Calculated properties

N12 run on Cu4SSe5Si2 (space group Cm) (remark: doubtful: it includes the strain energy of another functional's geometry) finished: energy of mixing ΔE_mix (reference states: Cu2SiS3 and Cu2SiSe3, both in space group Cmc21) = 11.08 meV per atom